Q: What does SevenNet-l3i5+D3(BJ) (machine-learned potential) give for GeSiS4 (P-4m2)?
A: The bulk modulus B is 28 GPa.

Q: What does PET-MAD-S 1.6 (machine-learned potential) give for ZrPtGe (F-43m)?
A: The bulk modulus B is 143 GPa.

Task: estimate the LDA result for Cs2TaNbO6 (P4/mmm).
Answer: bulk modulus B 202 GPa

Q: What does PET-OMat-S (machine-learned potential) give for TaCu (R-3m)?
A: The bulk modulus B is 164 GPa.